First-principles data

lanthanum selenide (La2Se3) in Pnma, at 300 kelvin by r2SCAN+rVV10 => a-axis lattice thermal conductivity 2.1 W m⁻¹ K⁻¹, κ_lat (b axis) 3.1 W m⁻¹ K⁻¹, LTC along the c-axis 2.0 W m⁻¹ K⁻¹
Al1 O6 Te1 Y1 in P-31c, at 600 kelvin by DFT-r2SCAN => a-axis lattice thermal conductivity 6.0 W m⁻¹ K⁻¹, κ_lat (b axis) 6.0 W m⁻¹ K⁻¹, LTC along the c-axis 4.7 W m⁻¹ K⁻¹
CaMn2O4 marokite, at 300 kelvin by r2SCAN+U => phononic part of the thermal conductivity 6.0 W m⁻¹ K⁻¹, lattice thermal conductivity κ_l in the absence of isotopic disorder 6.0 W m⁻¹ K⁻¹, κ_L at 100 nm grain size 4.4 W m⁻¹ K⁻¹, lattice thermal diffusivity α_L 2.0 mm²/s, C_V/V 2.93 MJ/(m³ K), heat-capacity-weighted relative anharmonic linewidth (% of phonon frequency) 1.9
Mg1 Ni1 O4 Si1 in Pnma, at 600 kelvin by r2SCAN+U => phononic part of the thermal conductivity 5.5 W m⁻¹ K⁻¹, lattice thermal conductivity κ_l in the absence of isotopic disorder 5.5 W m⁻¹ K⁻¹, κ_L at 100 nm grain size 4.3 W m⁻¹ K⁻¹, lattice thermal diffusivity α_L 1.5 mm²/s, C_V/V 3.59 MJ/(m³ K), heat-capacity-weighted relative anharmonic linewidth (% of phonon frequency) 2.7